Computed values

With HSE06, we obtain for RhSn2 [Fm-3m] an average DOS within approximately ±0.2 eV of the Fermi level of 0.296 states/eV per atom and an average electron speed at the Fermi level of 10.88 10⁵ m/s.

Calculations on CrRu5Si4 [P4/mmm] with r2SCAN+rVV10 (remark: not the ground state; doubtful) yield a spin polarization near the Fermi level of 62.40 %.

Calculations on HgMg2S2Te [#44] with MACE-MPA-0 (machine-learned potential) (remark: without LO-TO splitting) yield a highest optical phonon frequency at Γ of 299 cm⁻¹.

Calculations on CdLi4N2 [#12] with PBE0-1/3 yield a computed Eg of 2.7 eV.

Calculations on Ga2LaMgNi2 [#164] with SevenNet-l3i5 (machine-learned potential) yield a stiffness matrix element C44 of 31.64 GPa, a Poisson's ratio νH in the Hill approximation of 0.337, a polycrystalline P-wave velocity of 4.468 km/s, a transverse wave speed cT in a polycrystalline solid of 2.215 km/s and a Debye temperature (elastic) of 281.0 K.

With MS-B86bl, we obtain for W3Mo4 [Fmm2] (at 4 GPa) a computed Eg of 0.0 eV.

Calculations on RbScGaF7 [Amm2] (+1.2% uniaxial strain along [001]) with PBEsol yield a ΔE vs. the undeformed cell of 0.304 meV per atom and an axial stress under uniaxial loading (tensile positive) of 1.040 GPa.

With r2SCAN+D3(BJ), we obtain for C12H10Se2 [P21/c] an average volume per atom of 12 Å³ per atom.

Calculations on Ag3AuHg2O8 [#2] (-2% axial strain in the [100] direction) with PBEsol yield an average volume per atom of 13 Å³ per atom.

Calculations on CuIO2Sr2 [#166] with r2SCAN (remark: doubtful) yield an electron band mass of 0.99 m_0.

With r2SCAN+D3(BJ)-ATM, we obtain for C8H6N2S6 [P21/c] (at 0.5 GPa) an electron band mass of 0.71 m_0.

With HSE06, we obtain for Bi4CsK2RbSr4 [#107] an electron band mass of 0.17 m_0.

Calculations on Cl5K3Mn [#140] ((101)-layered antiferromagnetic order) with HISS yield a magnetic moment per atom of 0.0 μB/atom.

Calculations on F6ScTl [#148] with HSE06+BSE yield a ground-state direct-exciton binding energy of 2.244 eV, an energy of the first bright exciton of 4.192 eV and a refractive index n at 589 nm with electron-hole interaction of 1.624.

With r2SCAN+D3(BJ), we obtain for C15H10O2 [P-1] a hole eff. mass (directional harmonic avg.) of 2.278 m_0.

With PBEsol, we obtain for cotunnite (Cl2Pb) (+1.5% shear deformation between [010] and [100]) (remark: doubtful) an electron band mass of 0.58 m_0.

With PBEsol, we obtain for Mo5Nb2 [#139] (+1.6% axial strain in the [110] direction) an average volume per atom of 16 Å³ per atom.

Calculations on Au3GaMg4 [#166] with r2SCAN yield a formation energy per atom of -0.5 eV/atom.

With PBEsol, we obtain for Cl6HgMnNa2 [#146] ((10-10)-layered antiferromagnetic order) a magnetic moment per atom of 0.0 μB/atom.

Calculations on Ge2IrY [#63] (external pressure of 9 GPa) with HSE06 yield an average volume per atom of 18 Å³ per atom.

With TM, we obtain for MnS2Se2W [#164] a magnetic moment per atom of 0.5 μB/atom.

Calculations on H2O5V2 [#12] (biaxially strained by +1.2% in the (001) plane) with PBEsol yield an average DOS within approximately ±0.2 eV of the Fermi level of 0.308 states/eV per atom, a spin polarization near the Fermi level of 97.27 %, a largest local magnetic moment (spin contribution) of 1.004 Bohr magnetons, a ΔE vs. the undeformed cell of 2.039 meV per atom and an average in-plane normal stress (+ tensile, − compressive) of 3.486 GPa.

With optB88-vdW, we obtain for CoPtSi2Sr2 [#115] (remark: doubtful: it relaxed to a cell whose proportions differ from the given one's by over 8%) an incompressibility of 35 GPa.

Calculations on Hg2Pb3S4Se [#119] with MACE-MPA-0 (machine-learned potential) (remark: without LO-TO splitting) yield a highest optical phonon frequency at Γ of 224 cm⁻¹.